Computed values

Formula, Symmetry, Case, Method, Remark, Result
(101)-oriented alpha-cristobalite SiO2 with 4.9 Q3 Si-OH surface sites per nm², -, "band of the bend of OH bonded to Si (mixed with the Si-O stretch of OH bonded to Si; motion of the slab's own bonds; 2 modes per cell) at the reacting site before the step O-H* + Mo(NMe2)4 → O-Mo(NMe2)3* + HNMe2, 1.6 nm² per periodic cell", rev-vdW-DF2, such values missed their lab check in r2SCAN+rVV10, harmonic wavenumber (intensity-weighted mean) 976 cm-1
reaction Cu(iPr-amd)* → Cu(CH3CH(CH3)NC(CH3)NC(CH3)CH3)* + H* on Al/Cu-terminated θ-CuAl2(101), -, "iPr-amd: N,N'-diisopropylacetamidinate", rev-vdW-DF2, this method puts whole depositions too far uphill, reaction energy (each species adsorbed separately) 0.50 eV
SiH3Cl* scission to SiH3* + Cl* on Si-terminated CoSi2 (111) precovered by 3.4 C5H4Et (EtCp) nm⁻², -, slab cell with a surface area of 1.49 nm², harmonic transition-state theory on optB88-vdW//rev-vdW-DF2, "the same calculation in rev-vdW-DF2 missed its lab check on clean surfaces' barriers; the layer has a lower arrangement that the search missed; no saddle, and the path may rise further", "log10 of the forward rate constant in s⁻¹ (200 °C) -9.8; log10 of the forward rate constant in s⁻¹ (300 °C) -5.9; log10 of the forward rate constant in s⁻¹ (400 °C) -3.1; log10 of the reaction probability per collision from the gas (300 °C, if the layer doesn't block it) -17.8"
uncovered (100) face of copper, -, "surface Cu atom (bonded to 8 Cu, and to Cl of the adsorbate; 0.1 Å above the adsorbate-free surface's top heavy atom) beside intact adsorbed SiMe3Cl, adsorption density 0.99 nm⁻²", PBEsol ΔSCF on r2SCAN+rVV10 geometries, "its lab check passed, but had no case like this", "core-level Cu 2p3/2 binding energy (from the Fermi level, calibrated to one measured line) 932.47 eV; core-level Cu 2p3/2 binding-energy shift (relative to the substrate's own line) -0.34 eV"
"indium gallium oxide (amorphous, 1 In per 5 Ga)", -, "Ga atom (bonded to 5 O; 3.87 Å from the defect) at an O vacancy (charge 0; the missing O was bonded to 3 Ga; nearest metals Ga at 1.7 Å, Ga at 2.2 Å, Ga at 2.2 Å, Ga at 3.4 Å and Ga at 3.5 Å)", r2SCAN meta-GGA, such values missed their lab check; a learned potential made the glass; includes a lasting rearrangement of the glass, quadrupole coupling C_Q of ⁷¹Ga 20.4 MHz; field-gradient asymmetry η 0.10
rutile SnO2, -, "silver at the tin position, charge -1, spin 1, about D2h symmetry, nucleus: Sn with 6 O at 2.02 to 2.08 Å, 3.71 Å from the atom with the most spin, mean of 4 alike", DD-PBE0 on HSE06 geometries, the isotropic part lacks core polarization, isotropic ¹¹⁹Sn hyperfine coupling a 18.3 MHz; axial ¹¹⁹Sn hyperfine coupling b (A∥ = a + 2b) -2.31 MHz
missing As atom near the interface of Al2O3 on In0.5Ga0.5As(001) terminated by cations, -, "2.0 Å deep in In0.5Ga0.5As, from interface 1 at its cation-terminated top (001) face bordering Al2O3", TASK, one site in one model; one charge is only metastable; the same calculation in HSE06 missed its lab check, transition level above valence band of In0.5Ga0.5As (+3/+2) -0.17 eV
the gas-phase protolysis IrF5I + HI → IrF4I2 + HF, -, -, PBE0-D3(BJ)//ωB97X-D3(BJ), the same calculation in ωB97M-V missed its lab check on activation energies; strong spin-orbit coupling is left out, "transition-state enthalpy at 298 K (relative to the separated reactants, quartet path, step 1 of 2) 7.3 kJ/mol"
GaF3(01-12) surface at a six-coordinate site, -, "reaction Ga(C2H5)3* → Ga vacancy + Ga(C2H5)3(g) at a top Ga atom (originally bonded to 6 F), 2.01 nm² slab cell", RPBE//r2SCAN+rVV10, not checked against measurements; a state may be metastable, desorption energy of the etch product 1.21 eV
ZrSi2, Cmcm, "free-standing 0.59 nm diameter [001] nanowire, 6 atoms per repeat, as Zr2Si4, 300 K, current along the wire", RPBE on rescaled r2SCAN geometries, not checked against measurements, ballistic conductance (Fermi level shifted by -0.2 eV) 2.97 G₀; ballistic conductance (Fermi level shifted by -0.1 eV) 3.11 G₀; ballistic conductance (Fermi level shifted by +0.1 eV) 2.69 G₀; ballistic conductance (Fermi level shifted by +0.2 eV) 2.95 G₀
"boundary diffusion of S along the commensurate (coincidence) Rh(111)/3C-SiC(111) interface, Si termination", -, "coincidence-site match of 4:3 surface cells, θ = 30°, SiC strain 0.7%, 0.7%", RPBE, the same calculation in r2SCAN missed its lab check; an idealized interface, migration barrier of the pair of substitutional S and a vacancy on Rh sites (along [-101]) 0.92 eV; migration barrier of the pair of substitutional S and a vacancy on Rh sites (along [1-21]) 0.92 eV; migration barrier of the S interstitial or interstitialcy (along [-101]) 1.26 eV; migration barrier of the S interstitial or interstitialcy (along [1-21]) 1.26 eV
rocksalt MgO, -, "titanium at the magnesium position complexed with nitrogen at the oxygen position, lowest-energy configuration for each charge state", DD-r2SCAN, not checked against measurements, "lowest principal value of the elastic dipole (positive if it expands the crystal) (charge +1, Fermi level at the valence band top) 3.0 eV; middle principal value of the elastic dipole (positive if it expands the crystal) (charge +1, Fermi level at the valence band top) 3.2 eV; highest principal value of the elastic dipole (positive if it expands the crystal) (charge +1, Fermi level at the valence band top) 3.2 eV"